Calculated properties

Task: estimate the LDA result for InGa$_2$N$_2$As (space group No. 8).
Answer: DOS within ~0.2 eV of E$_F$ 0.043 states/eV per atom

Task: estimate the PBE result for La$_2$NiHfO$_6$ (space group No. 123).
Answer: DOS within ~0.2 eV of E$_F$ 0.193 states/eV per atom, largest atomic spin magnetic moment 0.000 Bohr magnetons and near-E$_F$ spin polarization 17.80 %

Task: estimate the PBEsol result for AgCuAl$_2$ (space group No. 225).
Answer: DOS within ~0.2 eV of E$_F$ 0.390 states/eV per atom and ⟨v$_F$⟩ 8.793 10⁵ m/s

Task: estimate the PBEsol result for Mo2W3 (space group C2/m).
Answer: DOS within ~0.2 eV of E$_F$ 0.496 states/eV per atom

Task: estimate the PBEsol result for CoCu (space group No. 187).
Answer: DOS within ~0.2 eV of E$_F$ 1.034 states/eV per atom, ⟨v$_F$⟩ 3.136 10⁵ m/s, near-E$_F$ spin polarization -67.86 % and largest atomic spin magnetic moment 1.692 Bohr magnetons

Task: estimate the PBEsol result for ordered Sn$_{0.75}$Si$_{0.25}$ (space group No. 156) (-0.75% uniaxial strain along [0001]).
Answer: DOS within ~0.2 eV of E$_F$ 0.094 states/eV per atom, strain energy per atom 0.523 meV per atom and uniaxial stress (+ tensile, − compressive) -0.746 GPa

Task: estimate the RPBE result for β-strontium disilicide (+3% biaxial strain in the (110) plane).
Answer: DOS within ~0.2 eV of E$_F$ 0.349 states/eV per atom, strain energy per atom 15.01 meV per atom and average in-plane normal stress (+ tensile, − compressive) 3.126 GPa

Q: What does PBE give for NiAs-type molybdenum mononitride?
A: The DOS within ~0.2 eV of E$_F$ is 0.844 states/eV per atom and the ⟨v$_F$⟩ is 3.486 10⁵ m/s.

Task: estimate the PBE result for CoIr$_2$NiSi$_4$ (space group No. 6).
Answer: DOS within ~0.2 eV of E$_F$ 0.305 states/eV per atom

Q: What does WC give for CaHgH$_3$ (space group No. 161)?
A: The DOS within ~0.2 eV of E$_F$ is 0.184 states/eV per atom.

Task: estimate the PBE+D3(BJ) result for ZrWSe$_2$Te$_2$ (space group No. 10).
Answer: DOS within ~0.2 eV of E$_F$ 0.556 states/eV per atom

Q: What does revTPSS give for NiSbSe$_4$ (space group No. 10)?
A: The DOS within ~0.2 eV of E$_F$ is 0.466 states/eV per atom.